Computed values

r²SCAN + transition-state theory with r²SCAN vibrations predicts that Pd2Si (space group P-62m) (stoichiometric crystal) (remark: this method missed its lab check on diffusion in compounds; the vibrations may not be converged with the k-points; a lower path may exist; may depend on the cell's size; the crystal distorts easily, so it may depend on the cell; may be far off, as the crystal is nearly unstable) has a log10[D_f.u. (cm² s⁻¹)] for net mass transport, not tracer diffusion, at 100 °C, ⊥ c of -44.4, a log10[D_f.u. (cm² s⁻¹)] for net mass transport, not tracer diffusion, at 300 °C, ⊥ c of -30.2, a log10[D_f.u. (cm² s⁻¹)] for net mass transport, not tracer diffusion, at 400 °C, ⊥ c of -26.2 and a D_0 for net transport of whole formula units (not tracer), ⟂ c of 0.0006 cm²/s. PBEsol + transition-state theory with r²SCAN vibrations gives CoSi2 (space group Fm-3m) (no deviation from stoichiometry) (remark: the same calculation in r2SCAN missed its lab check on diffusion in compounds; the vibrations may not be converged with the k-points; a lower path may exist) a log10 D of whole formula units (D in cm²/s, net transport, not tracer) at 100 °C of -50.6, a log10 D of whole formula units (D in cm²/s, net transport, not tracer) at 300 °C of -34.3 and a log10 D of whole formula units (D in cm²/s, net transport, not tracer) at 400 °C of -29.8.